hybrid DFT (HSE06) run on C (Fd3̄m), substitutional Be atom complexed with a substitutional Sn atom (Be(C)–Sn(C)), charge +1, spin 1/2, about Cs symmetry, nucleus: C with 3 C at 1.50 to 1.52 Å and 1 Sn at 2.00 Å, with the most spin, mean of 2 alike finished: isotropic HFCC for ¹³C = 31.8 MHz, axial component b of the carbon-13 hyperfine tensor (A∥ = a + 2b) = 23.3 MHz, atomic spin population (Voronoi partitioning) = 0.190 electrons, s-orbital spin population in the atom's PAW sphere = 0.008 electrons, p-projected spin magnetization within the atom's PAW sphere = 0.126 electrons
hybrid DFT (HSE06) run on zinc-blende SiC, Ag at the Si position (Ag(Si)), 3C polytype, charge +1, spin 1, about C3v symmetry, nucleus: C with 3 Si at 1.88 Å and 1 Ag at 2.13 Å, 3.45 Å from the atom with the most spin finished: isotropic HFCC for ¹³C = -1.40 MHz, axial component b of the carbon-13 hyperfine tensor (A∥ = a + 2b) = -3.91 MHz, atomic spin population (Voronoi partitioning) = -0.046 electrons, s-orbital spin population in the atom's PAW sphere = -0.001 electrons, p-projected spin magnetization within the atom's PAW sphere = -0.024 electrons